Computed values

[r2SCAN+rVV10] monoclinic Ag₂CdSnSe₃S (space group Cm): crystal density = 5.58 g/cc, signed distance to the hull of all other phases (positive above) = 18 meV atom⁻¹, cohesive energy = 3.18 eV/atom
[vdW-DF-cx] trigonal SrIBr (strontium bromoiodide) (space group P-3m1): crystal density = 4.00 g/cc, signed distance to the hull of all other phases (positive above) = 75 meV atom⁻¹
[r2SCAN+U] LiNi4O8 (space group C2/m): crystal density = 4.64 g/cc, signed distance to the hull of all other phases (positive above) = 82 meV atom⁻¹
[DFT (r2SCAN)] TlPr7V4O16(AsO4)4 (space group I-42m): crystal density = 5.26 g/cc, signed distance to the hull of all other phases (positive above) = 20 meV atom⁻¹
[r2SCAN+rVV10] orthorhombic Sc₂Se₃ (scandium sesquiselenide) (space group Fddd): crystal density = 4.55 g/cc, signed distance to the hull of all other phases (positive above) = -99 meV atom⁻¹, cohesive energy = 5.28 eV/atom; vs observed: density 4.55 g/cm³ (Sc2S3 type, orthorhombic, 298 K), cohesive energy 4.91 eV per atom (heats of formation)
[DFT (r2SCAN)] orthorhombic La₂AcNi₆B₆C₃ (space group Immm): crystal density = 7.45 g/cc, signed distance to the hull of all other phases (positive above) = 30 meV atom⁻¹, cohesive energy = 5.95 eV/atom, density of states at the Fermi level = 0.35 per eV per atom
[r2SCAN+U] monoclinic WSi₂O₆ (space group C2/c): crystal density = 5.17 g/cc, signed distance to the hull of all other phases (positive above) = 74 meV atom⁻¹
[DFT (r2SCAN)] cubic V₃W (space group Fm-3m): crystal density = 9.98 g/cc, signed distance to the hull of all other phases (positive above) = 1 meV atom⁻¹, cohesive energy = 5.54 eV/atom, density of states at the Fermi level = 1.20 per eV per atom
[DFT (r2SCAN)] trigonal PbTcO₃ (space group P31c): crystal density = 8.59 g/cc, signed distance to the hull of all other phases (positive above) = 44 meV atom⁻¹, cohesive energy = 4.99 eV/atom
[DFT (r2SCAN)] tetragonal GeS (germanium(II) sulfide) (space group P-42₁m): crystal density = 3.61 g/cc, cohesive energy = 3.61 eV/atom; vs observed: GeS (Pnma): cohesive energy 715 kJ/mol (heats of formation); GeS (amorphous): density 3.31 g/cm³ (freshly precipitated powder)
[DFT (r2SCAN)] cubic Ni₁₃Si₃ (space group Im-3m): crystal density = 8.42 g/cc, signed distance to the hull of all other phases (positive above) = 29 meV atom⁻¹, cohesive energy = 4.95 eV/atom, density of states at the Fermi level = 0.84 per eV per atom
[DFT (r2SCAN)] Al2Ge2O7 (space group C2/c): crystal density = 4.18 g/cc, cohesive energy = 5.60 eV/atom
[DFT (r2SCAN)] KCaNi4P4 (space group P4/mmm): crystal density = 4.45 g/cc, signed distance to the hull of all other phases (positive above) = 46 meV atom⁻¹, cohesive energy = 4.23 eV/atom, density of states at the Fermi level = 0.57 per eV per atom
[r2SCAN+rVV10] trigonal CsY₃HfZr₄N₉ (space group P3m1): crystal density = 7.13 g/cc, cohesive energy = 6.73 eV/atom, density of states at the Fermi level = 0.188 per eV per atom
[r2SCAN+U] orthorhombic Fe₂TiO₅ (iron(III) titanate) (space group Cmc2₁): crystal density = 4.35 g/cc, signed distance to the hull of all other phases (positive above) = 19 meV atom⁻¹; vs observed: Fe2TiO5 (pseudobrookite, Cmcm): density 4.39 g/cm³ (mineral specific gravity)
[r2SCAN+rVV10] monoclinic Mg₁₀P₄N₁₃F (space group Cm): crystal density = 3.08 g/cc, signed distance to the hull of all other phases (positive above) = 54 meV atom⁻¹, cohesive energy = 4.66 eV/atom
[DFT (r2SCAN)] monoclinic AcZrO₂N (space group Pc): crystal density = 8.16 g/cc, signed distance to the hull of all other phases (positive above) = 5 meV atom⁻¹, cohesive energy = 6.98 eV/atom
[DFT (r2SCAN)] monoclinic Co₄Sc₃Cr₂V₃O₁₆ (space group P2₁): crystal density = 4.81 g/cc, signed distance to the hull of all other phases (positive above) = 39 meV atom⁻¹, cohesive energy = 5.99 eV/atom
[DFT-PBEsol] tetragonal Nb₄SiS₄ (space group I4/mcm): crystal density = 3.63 g/cc, signed distance to the hull of all other phases (positive above) = 134 meV atom⁻¹, density of states at the Fermi level = 0.07 per eV per atom
[DFT (r2SCAN)] rhombohedral TlCu₇Al₆O₁₄ (space group R-3): crystal density = 5.80 g/cc, signed distance to the hull of all other phases (positive above) = 78 meV atom⁻¹, cohesive energy = 5.24 eV/atom
[r2SCAN+D4] rhombohedral SbTe₂ (space group R-3m): crystal density = 6.41 g/cc, signed distance to the hull of all other phases (positive above) = 57 meV atom⁻¹, density of states at the Fermi level = 0.41 per eV per atom
[r2SCAN+rVV10] monoclinic Ba₃IrO₆ (space group P2₁/c): crystal density = 7.00 g/cc, signed distance to the hull of all other phases (positive above) = -3 meV atom⁻¹, cohesive energy = 5.42 eV/atom
[DFT (r2SCAN)] tetragonal SrPdBN (space group P4/nmm): crystal density = 6.13 g/cc, signed distance to the hull of all other phases (positive above) = 17 meV atom⁻¹, cohesive energy = 5.21 eV/atom, density of states at the Fermi level = 0.05 per eV per atom
[r2SCAN+rVV10] tetragonal K₄IrGaSn₉ (space group I4mm): crystal density = 4.65 g/cc, signed distance to the hull of all other phases (positive above) = 116 meV atom⁻¹, cohesive energy = 3.22 eV/atom, density of states at the Fermi level = 0.10 per eV per atom